compound & symmetry & case & theory & remark & formation energy [eV per atom] \\
\hline
AgAl$_{8}$CuNi$_{6}$ & Cmmm & - & MACE-MPA-0 (machine-learned potential) & - & -0.51 \\
S$_{2}$Se$_{2}$TaW & Cm & two-dimensional (2D) nanosheet, 1 layer & PET-OMAD-S (machine-learned potential) & doubtful: it includes the strain energy of another functional's geometry & -0.86 \\